{"formula": "In2Ga5P5Sb2", "sg": "R3m", "xc": "HSE", "calculated E_g [eV]": 0.35}
{"formula": "MgAu2Al", "sg": "Fm-3m", "xc": "GGA-PBEsol", "formation enthalpy [eV/atom]": -0.52}
{"formula": "ScMnPt2", "sg": "P4/mmm", "case": "-1.2% biaxial strain in the (001) plane", "xc": "WC", "m_L (most magnetic element) [μ_B]": 0.051, "average in-plane normal stress (+ tensile, − compressive) [GPa]": -3.107}
{"formula": "rhombohedral Mo2Cr4W", "sg": "R-3m, no. 166", "xc": "r²SCAN", "ρ_calc [g/cm3]": 10.42, "average nearest-neighbour interatomic distance [angstrom]": 2.541, "cell parameter a [angstrom]": 4.225, "c-axis length [angstrom]": 18.05, "average distance from the W site to its 8 nearest neighbors [angstrom]": 2.602}
{"formula": "rhombohedral Ga6InP5As2", "sg": "R3m, no. 160", "xc": "vdW-DF-C09", "hole effective mass (harmonic mean over directions) [m0]": 0.228}
{"formula": "monoclinic Mo2Lu2C3", "sg": "C2/m, no. 12", "case": "biaxially strained by -0.75% in the (001) plane", "xc": "r²SCAN", "maximum distance from Lu to its first-shell neighbors [angstrom]": 2.505, "strain component in the direction normal to (001) [%]": 0.551}
{"formula": "rhombohedral IrMo", "sg": "R-3m, no. 166", "xc": "LDA", "formation enthalpy [eV/atom]": -0.13}
{"formula": "trigonal CsGeSbCl6", "sg": "P312, no. 149", "xc": "GGA-PBEsol", "remark": "doubtful: the cell is unstable against strain in DFT", "bulk modulus B_0 [GPa]": 14}
{"formula": "tetragonal ZnSnPbSe3", "sg": "I4mm, no. 107", "xc": "GGA-PBEsol", "V/N [Å^3/atom]": 25.0}
{"formula": "tetragonal VTa2O6", "sg": "P42/mnm, no. 136", "xc": "SCAN", "remark": "not the ground state", "photon energy at which the absorption coefficient reaches 10 μm⁻¹ [eV]": 1.117, "R at 589 nm [%]": 14.61, "index of refraction at 589 nm": 1.821, "extinction coefficient at 589 nm": 0.757, "index of refraction at 193 nm": 2.186, "extinction coefficient at 193 nm": 1.303}
{"formula": "monoclinic Cu2As2SeS", "sg": "Pc, no. 7", "xc": "LDA", "remark": "doubtful: it includes the strain energy of another functional's geometry", "formation enthalpy [eV/atom]": -0.09}
{"formula": "rhombohedral GdOH", "sg": "R-3m, no. 166", "case": "biaxially strained by +1.5% in the (0001) plane", "xc": "HSE", "conduction-band effective mass [m0]": 0.68}
{"formula": "trigonal Ge2SnS2Te", "sg": "P-3m1, no. 164", "xc": "r²SCAN", "formation enthalpy [eV/atom]": -0.16}
{"formula": "orthorhombic YGeSi", "sg": "Cmcm, no. 63", "xc": "r²SCAN", "formation enthalpy [eV/atom]": -0.62}
{"formula": "orthorhombic PdCo2SiO4", "sg": "Fmm2, no. 42", "xc": "HSE", "ρ_calc [g/cm3]": 5.515, "average nearest-neighbour interatomic distance [angstrom]": 1.795, "cell parameter a [angstrom]": 6.600, "cell parameter along the b axis [angstrom]": 6.742, "c-axis length [angstrom]": 8.563, "average distance from the Pd site to its 2 nearest neighbors [angstrom]": 2.114}
{"formula": "BaZnIn", "sg": "P-6m2", "xc": "GGA-PBEsol", "formation enthalpy [eV/atom]": -0.31}